First-principles data

Within r2SCAN + dilute-defect thermodynamics, tungsten silicide (WSi2) [I4/mmm] (0.2 at.% excess W) (remark: this method missed its lab check on diffusion in compounds; may not be converged with the cell's size) is found to have a Q_eff(V_Si, ⟂ c, 300 °C) = E_f + E_m of 1.33 eV, a Q_eff(V_W, ⟂ c, 300 °C) = E_f + E_m of 11.04 eV and a Q_eff (E_f + E_m) for diffusion via Si interstitials, ⊥ c, 300 °C of 7.70 eV.